Simulation summary

With HSE06, we obtain for interstitial H near the interface of amorphous Al2O3 on amorphous InGa3Zn2O8 (0.6 Å into the amorphous InGa3Zn2O8 from interface 1, bonded to 1 O at charge +1, bonded to 1 Ga + 1 Zn at charge -1, Fermi level at the VBM of amorphous InGa3Zn2O8, against H2 molecules) (remark: one site in one model; the H stays a proton, with its electrons on the stack's own atoms; not converged with the cell's size; not checked against measurements) a defect formation energy in charge state 0 of 1.55 eV.
With r²SCAN, we obtain for V_O defect in amorphous In-Ga-Zn oxide, In/Ga/Zn = 3/2/1 (174-atom sample no. 5, Fermi level at the conduction band minimum, against ½O2) (remark: a learned potential made the glass; not checked against measurements) a formation energy of the most favorable site in the +2 charge state of 2.07 eV and a formation energy of the most favorable site in the 0 charge state of 2.66 eV.
With rev-vdW-DF2, we obtain for the decomposition of chemisorbed or physisorbed CH3NH2 to surface-bound CH3NH and H on Al/Co-terminated CoAl(110) (remark: not checked against measurements) a surface reaction energy ΔE, each adsorbate in its own cell of -0.36 eV.
With RPBE//rev-vdW-DF2, we obtain for the elementary step MoH(CO)3* + * → Mo(CO)3* + H* on Mo(110) (remark: this method puts whole depositions too far uphill) a surface reaction energy ΔE, each adsorbate in its own cell of -0.54 eV.
Calculations on the reaction O-H* + HfCp(NMe2)3 → O-Hf(C5H5)(NMe2)2* + HNMe2 (HfCp(NMe2)3 = (cyclopentadienyl)tris(dimethylamido)hafnium) at a full inhibitor layer of butanoic acid (bound by nPrCOOH + OH* → C4H7O2* + H2O; 3.4 per nm²), less one molecule per cell, on amorphous SiO2 with 4.1 OH per nm² (1.45 nm² cell) with r2SCAN+rVV10 (remark: not checked against measurements; from a constrained structure, not a true saddle; one patch of a glass that a learned potential made; the slab has a lower form) yield a transition-state level, with the zero of energy at the separated reactants of -1.44 eV and an increase in TS energy caused by the inhibitor, relative to the uninhibited surface, each at its best site of 0.15 eV.
With HSE06 on r2SCAN geometries, we obtain for an extra Cu atom in borophosphosilicate glass with 3 B and 2 P per 14 Si (charge 0, mean over cells) (remark: not checked against measurements; the glass is a bond-switching model) a diffusion barrier for 10 Å of travel starting at the global-minimum site of 1.10 eV.
Calculations on one Bi atom on free-standing pristine monolayer 1H-NbS2 (at the transition state for passing through) with rev-vdW-DF2 yield an E_def of the sheet of 5.66 eV.
With r²SCAN, we obtain for an O atom (bonded to 1 In and 2 Zn; 3.51 Å from the defect) at interstitial H (charge -1; as H on metal; nearest metals Zn at 1.7 Å, Zn at 1.7 Å, Zn at 2.4 Å, Zn at 2.5 Å and Zn at 3.0 Å) in amorphous InGaZnO4 generated with a cooling rate of 270 K/ps (remark: not checked against measurements; a learned potential made the glass; usually not the lowest form at this charge; without the cell's charged background, about 0.2 eV higher per unit of positive charge; with the core hole its sign may differ) an initial-state oxygen 1s core-electron binding energy minus its mean value in the film without defects of -0.91 eV and an O 1s binding energy shift in the initial-state approximation, relative to the same atom without the defect of -0.45 eV.
Calculations on the reaction [C5H7O2]* + AlMe2(OiPr) → Me* + [C5H7O2]AlMe(OiPr)* (AlMe2(OiPr) = isopropoxodimethylaluminium) at a full inhibitor layer of acetylacetone (enol) (bound by Hacac → C5H7O2* + ½ H2; 2.7 per nm²) on bare Cu(111) (1.48 nm² cell) with r2SCAN+rVV10 (remark: not checked against measurements; a product has no bond to the surface, and might desorb) yield a ΔE_rxn (separated reactants → adsorbed products) of -2.42 eV.
With PBEsol + Kubo-Greenwood, we obtain for randomly placed Al atoms on Hf sites in HfN [Fm-3m] (12.0 per 100 lattice sites, or 24% of the Hf sites, atoms at rest, averaged over directions) (remark: not checked against measurements) a ρ0 of 71.1 micro-ohm cm and a residual electrical resistivity normalized by defect concentration of 5.9 μΩ cm per % of sites.
With r2SCAN+rVV10, we obtain for B-substituted wurtzite Al0.67Sc0.33N (16.7% cation-site substitution) (stress-free, one quasi-random Al24Sc16B8N48 cell, uniform polarization reversal through the layered hexagonal structure) a V‡ per cation site of 21.21 Å3, a c/a at the transition state of 1.341 and a computed VBM–CBM gap (at the transition state) of 1.40 eV.
With B2GP-PLYP-D3(BJ)//ωB97X-D3(BJ), we obtain for gaseous SeHMe (name: hydrido(methyl)selenium) (remark: not checked against measurements; not a one-electron transition, so may not be a spectrum's first strong band; the ion is at best metastable) an anion vertical detachment energy (anion consists of loosely bound fragments) of 1.99 eV.
With LDA + Kubo-Greenwood on PBEsol geometries, we obtain for Si lattice sites left vacant at random in cubic cobalt disilicide [No. 225] (12.1 per 100 lattice sites, or 18% of the Si sites, atoms at rest, averaged over directions) (remark: not checked against measurements; the lattice partly rebuilt itself on relaxing; a cell changed shape, which a film might not allow; not fully relaxed) a ρ0 of 261 micro-ohm cm and a residual electrical resistivity normalized by defect concentration of 22 μΩ cm per % of sites.
With optB88-vdW//rev-vdW-DF2, we obtain for the reaction CH3CHCH2* → CH3CHCH* + H* on Ru(10-11) (remark: not checked against measurements) a surface reaction energy ΔE, each adsorbate in its own cell of -0.29 eV.
Calculations on the point defect Pt_i in h-boron nitride [No. 194] with r2SCAN+rVV10 yield a net atomic charge of Pt from Bader analysis, defect charge state +1 of 0.30 e, a net atomic charge of Pt from Bader analysis, defect charge state 0 of -0.08 e and a net atomic charge of Pt from Bader analysis, defect charge state -2 of -0.80 e.
With RPBE ΔSCF on r2SCAN+rVV10 geometries, we obtain for a surface Ru atom (bonded to 6 Al and 4 Ru, and to S of the adsorbate; 0.1 Å above the adsorbate-free surface's top heavy atom; one of 2 alike) beside intact adsorbed SO2 on clean RuAl(110) slab (coverage 1.00 per nm²) (remark: its lab check passed, but had no case like this) a Ru 3d5/2 binding energy shift relative to the substrate peak of 0.17 eV.
Calculations on ZnEt2 adsorbed on bare monoclinic HfO2(-111) (coverage 0.76 per nm², intact) with rev-vdW-DF2//r2SCAN+rVV10 (remark: not checked against measurements) yield an energy of adsorption, negative when adsorption is favorable of -1.08 eV.
With r²SCAN, we obtain for an O atom (neighbours Ga at 1.86 Å (which has 4 O), In at 2.06 Å (6 O), In at 2.17 Å (6 O); 3.73 Å from the defect) at an O vacancy holding one H (charge -1; as H on metal; the missing O was bonded to 3 In and 1 Ga; nearest metals In at 1.6 Å, In at 1.7 Å, In at 2.5 Å, In at 3.3 Å and In at 3.4 Å) in non-crystalline In–Ga–Zn oxide with [In]:[Ga]:[Zn] = 4:1:1 (remark: such values missed their lab check; a learned potential made the glass; it may ionize in a larger cell; metals trap two of the electrons, and in HSE06 such forms are almost never as stable as charge +1) a ¹⁷O quadrupole coupling constant (C_Q) of 4.48 MHz and a quadrupole asymmetry parameter η of 0.33.
Calculations on an O atom (bonded to 2 In and 1 Ga at 1.88 to 2.19 Å) in amorphous indium-gallium oxide (1:1 In:Ga) (defect-free, quenched sample 2) with HSE06 on r2SCAN geometries (remark: such values missed their lab check; a learned potential made the glass) yield a ¹⁷O quadrupole coupling constant (C_Q) of 5.78 MHz.
With r²SCAN, we obtain for H interstitial in amorphous In-Ga-Zn-O (In:Ga:Zn = 1:1:4) (charge -1, as a hydroxyl whose O is bonded to Zn at 2.04 Å, Ga at 2.07 Å, Zn at 2.31 Å, with the next O 1.7 Å from H) (remark: a learned potential made the glass; this method's wavenumbers just missed their lab check) a harmonic wavenumber of the O–H stretching mode of 3224 cm-1, an interatomic distance of the O–H bond of 0.988 Å and a net atomic charge of H from Bader analysis of 0.61 e.
With r2SCAN + a Boltzmann size-effect model, we obtain for tetragonal Os2LaSi2 [No. 139] ((110) top surface, current in that plane and perpendicular to [1-11], single crystal with fully diffuse surfaces) (remark: not checked against measurements; its bulk resistivity comes from a calculation that missed its lab check) a thin-film resistivity at 295 K and 5 nm thickness of 38.3 micro-ohm cm, a thin-film resistivity at 295 K and 10 nm thickness of 30.4 micro-ohm cm and a thin-film resistivity at 295 K and 20 nm thickness of 26.4 micro-ohm cm.
With r²SCAN, we obtain for a Zn atom (bonded to 4 O at 1.92 to 2.13 Å) in non-crystalline In–Ga–Zn oxide with [In]:[Ga]:[Zn] = 5:1:3 (defect-free, quenched sample 2) (remark: such values missed their lab check; a learned potential made the glass) a zinc-67 quadrupolar coupling C_Q of 21.9 MHz and a quadrupole asymmetry parameter η of 0.43.
With DD-r2SCAN, we obtain for B on Ge's site next to interstitial H in diamond-cubic Ge [Fd-3m] (in its lowest form at each charge) a relaxation volume in charge state 0 of -9.8 Å3, a rate of change of formation energy with (001) in-plane biaxial tensile strain at charge 0 of 59 meV/%, a lowest slope of formation energy vs. tensile strain among defect orientations, uniaxial stress along [110], charge 0 of 10 meV/% and a rate of change of the formation energy with uniaxial-stress tensile strain along [110], q = 0, highest value over orientations of 47 meV/%.
With r²SCAN, we obtain for an O atom (of a hydroxyl; neighbours Zn at 2.09 Å (which has 4 O), In at 2.16 Å (6 O), Zn at 2.18 Å (6 O); H at 0.977 Å; 0.98 Å from the defect) at interstitial H (charge +1; as a hydroxyl; nearest metals Zn at 2.4 Å, Zn at 2.6 Å, In at 2.7 Å, In at 2.7 Å and In at 2.8 Å) in non-crystalline In–Ga–Zn oxide with [In]:[Ga]:[Zn] = 2:2:1 (remark: not checked against measurements; a learned potential made the glass; without the cell's charged background, about 0.2 eV higher per unit of positive charge; with the core hole its sign may differ) an initial-state oxygen 1s core-electron binding energy minus its mean value in the film without defects of 1.03 eV and an O 1s binding energy shift in the initial-state approximation, relative to the same atom without the defect of 1.75 eV.